First-principles data

1. U2Co2In [P4/mbm]: PBEsol electronic density of states near the Fermi level (within about 0.2 eV) 1.554 states/eV per atom
2. PbTe3 [P4/nmm]: HSE06 electronic density of states near the Fermi level (within about 0.2 eV) 0.417 states/eV per atom
3. MgIr2Zn6 [R-3m], (11-20)-oriented surface, 14.6 Å thick film: PBEsol electronic density of states near the Fermi level (within about 0.2 eV) 0.331 states/eV per atom
4. YPt2In, (010) slab, about 9 Å thick, orientation given in the ordered crystal's axes, with cadmium in place of the outermost indium: LDA electronic density of states near the Fermi level (within about 0.2 eV) 0.534 states/eV per atom
5. Ag4TeSe5 [I4/m]: LDA electronic density of states near the Fermi level (within about 0.2 eV) 0.480 states/eV per atom
6. Nb3IrPt2 [P4/mmm], (110)-oriented surface, 7.9 Å thick film: HSE06 electronic density of states near the Fermi level (within about 0.2 eV) 0.740 states/eV per atom
7. LiFeN [Pmn21]: PBEsol electronic density of states near the Fermi level (within about 0.2 eV) 0.374 states/eV per atom
8. Ca2Ir2In [P4/mbm]: WC electronic density of states near the Fermi level (within about 0.2 eV) 0.304 states/eV per atom